fcc Cu Σ3(111)[1-10] symmetric tilt GB (coherent twin) with Cl solute, solute coverage of 1.51 nm⁻²; PBEsol (remark: the same calculation in r2SCAN missed its lab check; the solute's site lies off the boundary plane); segregation energy from its most stable site in bulk Cu (negative if bound) (most stable site) 0.00 eV
Mn diffusing along the Cu(111)/TiN(111) CSL interface (Ti termination), near-coincidence 4:3 cell, rotated through 30°, TiN layer under -2.4% and -2.4% in-plane strain; r2SCAN (remark: this method missed its lab check; an idealized interface; may depend on the cell's width); segregation energy from its most stable site in bulk Cu (negative if bound) 0.02 eV
O diffusion along the coincidence interface of Cu(111) with bcc Ta(110), coincidence lattice with 14:10 surface cells, θ = 10.2°, ε(Ta) = 3.1%, -2.7%; RPBE (remark: the same calculation in r2SCAN missed its lab check; an idealized interface); segregation energy from its most stable site in bulk Cu (negative if bound) -4.00 eV